Computed values

* Sc3Se2S2 (space group C2/m), -2% [010] uniaxial strain: DFT (r2SCAN) N(E) within ~0.2 eV of E_F 0.441 states/eV per atom, elastic strain energy 3.182 meV/atom, tension-positive uniaxial stress -2.223 GPa
* ZrNiSi3 (space group Cmmm), under 6 GPa: DFT-PBEsol mean atomic volume 14.2 Å^3/atom
* WRh3 (space group I4/mmm): HSEsol N(E) within ~0.2 eV of E_F 0.426 states/eV per atom, G_H 183.7 GPa, E_VRH 468.3 GPa, energy relative to the P63/mmc phase 33.97 meV/atom, VRH Poisson's ratio 0.275, v_L (polycrystal) 6.273 km s⁻¹
* FeSn4 (space group P4/mcc): DFT-PBEsol lattice constant a 6.113 angstrom, c-axis length 5.882 angstrom, mass density 8.019 g/cm3, mean distance to the closest neighbouring atom 2.669 angstrom, shortest Sn–neighbor distance in the first coordination shell 2.669 angstrom, distance from tin to the furthest atom in its first coordination sphere 2.669 angstrom
* Mg5Zn3S8 (space group Pm): DFT-PBEsol conduction-band effective mass 0.22 mₑ
* HfTa2VO8 (space group C222): PET-OMat-S (machine-learned potential) mean atomic volume 13.5 Å^3/atom
* RuNiCuAl (space group P4mm): AM05 N(E) within ~0.2 eV of E_F 0.983 states/eV per atom, Fermi velocity averaged over the Fermi surface 2.904 10⁵ m/s
* TaCoGe2 (space group P4/nmm): vdW-DF2 E_f 0.03 eV atom⁻¹
* Ga2Si2O7 (space group C2/m): DFT-PBEsol conduction-band effective mass 0.38 mₑ
* MnNi5 (space group Cmmm): DFT-PBEsol mass density 9.052 g/cm3, mean distance to the closest neighbouring atom 2.452 angstrom, lattice constant a 3.483 angstrom, lattice constant b 10.48 angstrom, c-axis length 3.502 angstrom, ⟨d⟩ from the Mn site to its 12 NNs 2.474 angstrom
* NiSbO2 (space group C2221), spins ferromagnetic: DFT (LDA) net magnetization 0.26 μB per atom
* Ag4La3SbO4S4 (space group I4mm): hybrid DFT (HSE06) calculated lowest direct band-gap energy E_dir 2.804 eV
* Ti5Ni6Al (space group Immm): DFT (r2SCAN) N(E) within ~0.4 eV of E_F 1.029 states/eV per atom
* CoRh3Sb4P4 (space group P1), on the lattice of CoRh3As4P4: DFT-PBEsol calculated lowest direct band-gap energy E_dir 0.556 eV
* CaAu2Se4 (space group I41/a), under 1 GPa: DFT (r2SCAN) onset energy of strong light absorption (abs. coeff. 10/μm) 1.368 eV, optical reflectivity at a wavelength of 589 nm 40.98 %, refractive index n (λ = 589 nm) 3.610, imaginary refractive index (589 nm) 1.792, refractive index n (λ = 193 nm) 1.775, imaginary refractive index (193 nm) 1.935
* La2FeTe (space group R-3m): SevenNet-l3i5 (machine-learned potential) (remark: without LO-TO splitting) highest optical phonon frequency at Γ 118 cm⁻¹